First-principles data

crystal; system; theory; remark; initial-state O 1s core-level binding energy shift relative to the O average in the defect-free film [eV]; initial-state contribution to the O 1s binding energy shift, referenced to the same atom with no defect present [eV]
InGaZnO4 (amorphous, low density, 5.53 g/cm³); "O atom (bonded to 2 In and 3 Zn; 3.34 Å from the defect) at interstitial H (charge +1; as a hydroxyl; nearest metals Ga at 2.4 Å, Ga at 2.6 Å, Zn at 2.6 Å, Zn at 2.9 Å and Ga at 3.0 Å)"; r2SCAN; "not checked against measurements; a learned potential made the glass; without the cell's charged background, about 0.2 eV higher per unit of positive charge; with the core hole its sign may differ"; 0.21; -0.01